Computed values

pristine NiAl(110), Br atom (bonded to Ti, and to Al of the surface; one of 4 alike) of intact adsorbed TiBr4, coverage = 1.08/nm2 | RPBE ΔSCF on r2SCAN+rVV10 geometries (remark: not checked against measurements) | ΔE_B(Br 3d5/2) relative to Ti-bonded Br in TiBr4 gas with the surface's pre-adsorption work function added -2.31 eV